Simulation summary

| Crystal | Space group | Case | Functional | Remark | Result |
|---|---|---|---|---|---|
| β-Si3N4(0001) with 6.0 NH2/nm² and 6.0 NH/nm² | - | band of the bend of NH bonded to two Si (the 4th highest in wavenumber of 4 such; one mode per cell) at the reacting site after the step N-HfCl3* + NH3 → N-HfCl2(NH2)* + HCl (earlier: HfCl4 binds at N-H and loses Cl as HCl), A_cell = 1.5 nm² | r2SCAN+rVV10 | such values missed their lab check in r2SCAN+rVV10; the product may have lower forms; less sure, as it couples to atoms that were held | harmonic frequency ω 709 cm⁻¹; harmonic frequency ω of the deuterated analog (D for H) 507 cm⁻¹ |
| clean Cu(111) | - | band of the C-C stretch of CH bonded to two C (mixed with the bend of CH bonded to two C; the highest in wavenumber of 3 such; 2 modes per cell) at the reacting site after the step aniline → NHPh* + H* (aniline dissociates at a bond to H), A_cell = 0.9 nm² | r2SCAN+rVV10 | such values missed their lab check in r2SCAN+rVV10; the product may have lower forms | intensity-weighted average harmonic wavenumber 1595 cm⁻¹; harmonic frequency ω of the deuterated analog (D for H) 1555 cm⁻¹ |
| OH-terminated α-cristobalite SiO2(101) with 4.9 single Si-OH groups per nm² | - | band of the umbrella of SiH3 bonded to O (one mode per cell) at the reacting site before the step O-SiH3* + H2O → O-SiH2(OH)* + H2 (earlier: SiH3(NiPr2) binds at O-H and loses NiPr2 as HNiPr2), A_cell = 1.6 nm² | rev-vdW-DF2 | such values missed their lab check in r2SCAN+rVV10 | harmonic frequency ω 961 cm⁻¹ |
| diamond cubic elemental silicon | Fd-3m | defect pair of a nitrogen substitutional and nitrogen at an interstitial site, charge 0, C2 symmetry, local vibrational mode: the 2nd highest of 4, shared by the defect's N and N | RPBE at r2SCAN's lattice | - | vibrational wavenumber in the harmonic approximation using a cell with 64 sites and a single k point 753 cm⁻¹ |
| H-terminated Ge(110) (apart from the reaction site) | - | band of the symmetric Si-H stretch of SiH3 bonded to Ge (one mode per cell) at the reacting site before the step SiH3* → SiH* + H2(g) (at two bonded surface atoms (Ge-SiH3 and Ge-H)), A_cell = 1.4 nm² | rev-vdW-DF2 | - | harmonic frequency ω 2124 cm⁻¹ |
| 4H-SiC | P63mc | P on Si's site next to interstitial C, 4H polytype, charge +1, Cs symmetry, local vibrational mode: the highest of 4, mainly a stretch of C-C | PBEsol at r2SCAN's lattice | the ground state's spin is unsure | harmonic frequency ω 1472 cm⁻¹ |
| gaseous TeI3 | - | name: tellurium triiodide | ωB97X-D3(BJ) | - | harmonic vibrational frequency of mode 1 of 6 (ascending order) 40 cm⁻¹; harmonic vibrational frequency of mode 2 of 6 (ascending order) 63 cm⁻¹; harmonic vibrational frequency of mode 3 of 6 (ascending order) 64 cm⁻¹; harmonic vibrational frequency of mode 4 of 6 (ascending order) 160 cm⁻¹; harmonic vibrational frequency of mode 5 of 6 (ascending order) 166 cm⁻¹; harmonic vibrational frequency of mode 6 of 6 (ascending order) 235 cm⁻¹ |
| cubic diamond (carbon) | - | defect pair of the carbon self-interstitial and hydrogen at an interstitial site, charge +1, Cs symmetry, local vibrational mode: the 5th highest of 6 found about its light atoms, mostly of atoms other than the defect's H and C | r2SCAN | - | harmonic frequency ω 1532 cm⁻¹ |
| gaseous Hf(OH) | - | name: hydroxohafnium | ωB97X-D3(BJ) | - | harmonic vibrational frequency of mode 1 of 4 (ascending order) 211 cm⁻¹; harmonic vibrational frequency of mode 2 of 4 (ascending order) 224 cm⁻¹; harmonic vibrational frequency of mode 3 of 4 (ascending order) 714 cm⁻¹; harmonic vibrational frequency of mode 4 of 4 (ascending order) 4011 cm⁻¹ |
| pristine α-Al2O3(0001) | - | band of the antisymmetric N-C stretch of CH3 bonded to N (mixed with the skeletal bend at Al bonded to N and three O; one mode per cell) at the reacting site after the step SiMe3(NMe2) → SiMe3* + NMe2*, A_cell = 1.4 nm² | r2SCAN+rVV10 | such values missed their lab check in r2SCAN+rVV10; the product may have lower forms | harmonic frequency ω 1176 cm⁻¹; harmonic frequency ω of the deuterated analog (D for H) 1173 cm⁻¹ |
| zinc-blende ZnS(110), with one H2S for each top Zn, a third of them split into SH and H | - | band of the bend of SH bonded to Zn (mixed with the bend of SH bonded to three Zn; one mode per cell), 1.2 nm² cell | r2SCAN+rVV10 | - | harmonic frequency ω 557 cm⁻¹; harmonic frequency ω of the deuterated analog (D for H) 409 cm⁻¹ |
| c-diindium trioxide | - | defect pair of gallium incorporated on the indium sublattice and the oxygen self-interstitial, charge +2, C1 symmetry, local vibrational mode: the 2nd highest of 2, an asymmetric O-O-O stretch | RPBE at r2SCAN's lattice | its lab check passed, but had no case like this | harmonic frequency ω 629 cm⁻¹ |